Calculated properties

Q: What does WC give for K₂AlH₅ (P4/mmm, #123)?
A: The electron effective mass is 0.48 electron masses.

Task: estimate the DFT-r2SCAN result for Sc₃YAlN₅ (I4mm, #107).
Answer: electron effective mass 0.24 electron masses

Task: estimate the DFT (LDA) result for BaAl2Te2Se2 (Pnc2) (remark: doubtful).
Answer: electron effective mass 0.39 electron masses

Q: What does DFT-r2SCAN give for RaPbWO6 (P312)?
A: The electron effective mass is 0.46 electron masses.

Task: estimate the DFT (LDA) result for TlMgYCl₆ (P312, #149) (remark: doubtful).
Answer: electron effective mass 2.38 electron masses

Task: estimate the r2SCAN+rVV10 result for Ba₂In₂O₅ (P4/mmm, #123).
Answer: electron effective mass 0.21 electron masses

Q: What does DFT-r2SCAN give for HfSi₂C₃ (Imm2, #44)?
A: The electron effective mass is 0.32 electron masses.

Q: What does DFT-PBEsol give for rock-salt BaTe (Fm-3m) (at 2 GPa)?
A: The electron effective mass is 0.32 electron masses.

Task: estimate the r2SCAN+D3(BJ)-ATM result for LiAgTa₂O₆ (R3, #146).
Answer: electron effective mass 1.04 electron masses

Task: estimate the EV93 result for Rb2SeCl4IBr (I4mm).
Answer: electron effective mass 0.52 electron masses

Q: What does DFT-PBEsol give for Ba₂PtSe (P4/mmm, #123) (remark: doubtful: two programs disagree under PBEsol)?
A: The electron effective mass is 0.28 electron masses.

Q: What does r2SCAN+SOC give for YLi₅F₈ (I4̄m2, #119)?
A: The electron effective mass is 0.75 electron masses.

Task: estimate the DFT-r2SCAN result for KInS₂ (P3m1, #156).
Answer: electron effective mass 0.24 electron masses

Q: What does DFT-r2SCAN give for CuTaO₃ (R3̄c, #167)?
A: The electron effective mass is 0.60 electron masses.

Q: What does DFT-r2SCAN give for Ge5S3Te2 (C2/m) (remark: doubtful: the gap is so narrow that the bands may be inverted)?
A: The electron effective mass is 0.17 electron masses.

Task: estimate the DFT (LDA) result for Mg2AgAlS4 (I-42m).
Answer: electron effective mass 0.23 electron masses

Task: estimate the EV93 result for Li₂YScSe₂S₂ (P2/m, #10).
Answer: electron effective mass 0.59 electron masses

Task: estimate the DFT-PBEsol result for Mg₃Zn₄S₇ (R3m, #160).
Answer: electron effective mass 0.20 electron masses

Task: estimate the DFT-PBEsol result for Cs₂Rb₂HFBr₂ (P2/m, #10) (remark: doubtful).
Answer: electron effective mass 1.05 electron masses

Q: What does DFT (LDA) give for Rb2In2SiGe3O12 (P1)?
A: The electron effective mass is 0.34 electron masses.

Q: What does BEEF-vdW give for FrBe2BO3F2 (R32)?
A: The electron effective mass is 0.47 electron masses.

Task: estimate the DFT-HSE06 result for SrGaTaS5 (C2/c).
Answer: electron effective mass 0.24 electron masses

Q: What does WC give for Li₂MgGeSe₂S₂ (C2, #5) (remark: doubtful)?
A: The electron effective mass is 0.73 electron masses.

Task: estimate the DFT-r2SCAN result for ZnHfO₃ (R3̄, #148).
Answer: electron effective mass 0.41 electron masses